Simulation summary

At the rev-vdW-DF2//r²SCAN+rVV10 level, the reaction Zr(py)2* + 4 F* → Zr vacancy + ZrF4(py)2(g) (py = pyridine) at a top Zr atom (originally bonded to 6 F) on amorphous-state ZrF4 (cell area 1.39 nm²) (remark: not checked against measurements; one site of one small amorphous model) shows a ΔE_des of the etch product of 3.24 eV.

At the ωB97M-V/SMD//B3LYP-D4 level, the cleavage of the Sn-O bond in SnF3-OSi(OH)3 (a model cluster for Sn silicate) by aqueous H3PO4 (microsolvated by 3 extra waters, 1 mol/L etchant, metal binds the entering ligand first) (remark: this method missed its lab check; in ωB97M-V/SMD it lies below a neighboring minimum, so is no barrier from that side; includes the metal's uptake of water; the metal may hold too few waters; forms with a further bridge, which can be much lower, were left out) shows a G_rel of the 2nd TS (H transfer, 25 °C, reference: reactants at infinite separation) of -118.9 kJ mol⁻¹.

At the rev-vdW-DF2//r²SCAN+rVV10 level, the reaction H2S(g) → SH* + H* (dissociative adsorption; SH goes to the Ga atom and H to the As atom) at the two atoms of one dimer (bare Ga and bare As) on clean GaAs(001)-c(4×4)α (the dimer is the middle one of its block, 1.28 nm² cell) (remark: not checked against measurements) shows a reactant adsorption energy (negative if bound) of -0.54 eV and a reaction energy from separated reactants to product of -0.57 eV.

According to PBEsol on HSE06 geometries, an O vacancy with 2 Al in place of Zr and Hf beside it (charge 0; 1.2 Å into the orthorhombic Hf0.5Zr0.5O2 from the interface; nearest its centre are O at 1.9 Å, O at 1.9 Å and Al at 2.0 Å) in a stack of orthorhombic Hf0.5Zr0.5O2(100)/amorphous SiO2 stack (remark: atoms' shifts narrowly missed their lab check; one small model of the interface; the alloy is an ordered stand-in) has a change in O 1s binding energy on introducing the defect (initial-state model, single atom, lower in value of 2 kinds of site 1.9 Å from the defect centre) of -0.08 eV, a defect-induced O 1s core-level binding energy shift (initial-state approximation, single atom at 1.9 Å from the defect centre, higher-valued of 2 groups there) of 0.27 eV, a change in O 1s binding energy on introducing the defect (initial-state model, single atom, lower in value of 2 kinds of site 2.4 Å from the defect centre) of -0.23 eV, a defect-induced O 1s core-level binding energy shift (initial-state approximation, single atom at 2.4 Å from the defect centre, higher-valued of 2 groups there) of -0.04 eV, an initial-state O 1s BE with the defect minus that without it, for one atom 2.8 Å from the defect center of 0.00 eV and an initial-state O 1s BE with the defect minus that without it, for one atom 3.0 Å from the defect center of -0.10 eV.

At the r2SCAN level, an In atom (bonded to 5 O at 2.05 to 2.31 Å) in a-InGaO (In:Ga = 2:1) (undefected host, quenched structure no. 3) (remark: such values missed their lab check, which had only other elements; a learned potential made the glass) shows a ¹¹⁵In NMR quadrupolar coupling parameter C_Q of 124 MHz and a η (EFG) of 0.82.

At the RPBE on r²SCAN geometries level, silicon interstitial in amorphous Ru46W28N26 (seeded in the largest open-volume sites and relaxed, site-averaged) (remark: the same calculation in r2SCAN missed its lab check; a learned potential made the glass; the glass settled further at some sites; single hops understate the barrier to diffusion) shows a minimum single-hop barrier of 1.23 eV and an E_sol at the saddle point of the easiest hop, referenced to bulk Si of 0.79 eV.

According to r2SCAN, GaAs (F-43m) at a substitutional Pb doping level of 6.9×10²⁰ cm⁻³ (Ga-site dopant fraction x = 3.12%) (periodically repeated neutral dopants, lattice constants fixed at the undoped r2SCAN values, no SOC) (remark: not checked against measurements; its carriers are neither clearly free nor bound) has a L-valley energy relative to the conduction band minimum in the undoped host of 0.409 eV.

At the PBEsol on HSE06 geometries level, Ca on Hf's site next to Ti on Hf's site in monoclinic HfO2 in P21/c (charge -1, spin 1/2, about C1 symmetry, nucleus: Ca with 7 O at 2.19 to 2.53 Å, part of the defect, 4.51 Å from the atom with the most spin) (remark: this charge is never the stable one; the isotropic part lacks core polarization) shows a ⁴³Ca Fermi contact coupling of -3.48 MHz and an anisotropic ⁴³Ca hyperfine constant b (A∥ = a + 2b) of -0.94 MHz.